[r2SCAN+rVV10] trirutile-type TiLi2F6, Fe-for-Ti substitution, 1 in 4: substitutional energy = 7.58 eV
[PET-OMAD-S+D3(BJ) (machine-learned potential)] ordered InSe0.5S0.5 in #160: formation enthalpy = -0.50 eV per atom
[DFT-PBE] monoclinic HfO2, (010) surface, 10.4 Å film: surface energy = 2.39 J/m²
[DFT-PBEsol] TiWNi4 intermetallic in #12, (100) surface, 3.9 Å film: surface energy = 2.90 J/m²
[DFT (LDA)] B3 ZnO, (110) surface, 9.8 Å film: E_vac − E_VBM = 6.41 eV [measured: ZnO (P63mc): ionisation energy 7.3 eV (n-type, photoelectric emission)]
[LDA+U] ZnTe in F-43m, (110) surface, 4.3 Å film: electron affinity = 3.27 eV [measured: ZnTe (zincblende, F-43m): electron affinity 3.53 eV (300 K)]
[DFT-PBE] SiGe5N8 in Pm, neutral Si-on-Ge antisite (site 4 of 5), 28-atom cell: calculated max. energy gap near EF = 2.638 eV, calculated HOMO-LUMO gap = 2.638 eV
[DFT (LDA)] CaPd2Si2 (calcium palladium silicide) in #139, (100) surface, 6.2 Å film: E_vac − EF = 3.91 eV
[DFT-PBEsol] Ti4C3 in C2/m, neutral C vacancy (5-fold site), under +3% of biaxial strain in the (10-10) plane, 28-atom cell, Ti-rich: defect formation enthalpy ΔHf = 0.71 eV
[PBE+D3(BJ)] Ga3SbAs2 in #156, (11-20) surface, 8.4 Å film: electron affinity = 3.80 eV
[DFT-PBE] MgO (magnesium oxide), film, in (001) orientation,, about 8 Å thick, with Ni for the outermost Mg: E_vac − EF = 4.47 eV
[DFT-PBEsol] W2P3N in #8: isotropic aggregate VS = 3.186 km s⁻¹, ΘD (elastic) = 436.2 K
[EAM (force field)] Ta2MoCo in Fm-3m, (110) surface, 8.9 Å film: surface energy = 2.04 J/m²
[TPSS] ordered CoGe0.25Si0.75 in #146, neutral Co antisite on the Ge site, 32-atom cell (remark: doubtful: the moment doesn't fit the electron count, so bands are partly filled on this k-mesh): total spin moment per cell = 4.816 μ_B, maximum spin magnetic moment on a single atom = 1.791 μ_B
[r2SCAN+rVV10] B5P3As2 in #44, Ge-for-P substitution (site 2 of 2), 1 in 9: calculated max. energy gap near EF = 1.197 eV, calculated HOMO-LUMO gap = 0.000 eV
[PET-OMat-S (machine-learned potential)] PdTeSe in #156: cell volume per atom = 22.8 Å^3/atom
[SevenNet-0 (machine-learned potential)] ordered Zr0.5Ti0.5O2 in #4: cell volume per atom = 11.1 Å^3/atom
[DFT-PBEsol] ordered Ga0.5Al0.5P0.75As0.25 in #160, neutral Al vacancy (next to 3 As and 1 P), 32-atom cell (remark: doubtful): total spin moment per cell = 0.248 μ_B, maximum spin magnetic moment on a single atom = 0.062 μ_B
[PBE+D3(BJ)] SnSTe in #156, ultrathin sheet, 2 layers: density of electronic states g(E) within roughly 0.2 eV on either side of the Fermi level = 0.339 states/eV per atom
[DFT-PBEsol] PbSnTe2 in P4/mmm, (110) surface, 6.4 Å film: electron affinity = 3.43 eV
[DFT-PBEsol] LaTaO4 (lanthanum tantalum oxide) in #36, neutral interstitial H atom, 24-atom cell: greatest distance moved by any host atom = 0.647 Å
[DFT-PBE] ordered In0.25Al0.75N in #8, neutral N vacancy (site 1 of 4), 32-atom cell (remark: doubtful: the moment doesn't fit the electron count, so bands are partly filled on this k-mesh): total spin moment per cell = 0.531 μ_B, maximum spin magnetic moment on a single atom = 0.099 μ_B
[HSE06@PBE] ordered Sn0.5Si0.5O2 in #4, (100) surface, 9.3 Å film: calculated VBM–CBM gap = 4.25 eV
[DFT-r2SCAN] CdSnSb2 (cadmium tin antimonide) in #160 (remark: doubtful: it includes the strain energy of another functional's geometry): formation enthalpy = -0.03 eV per atom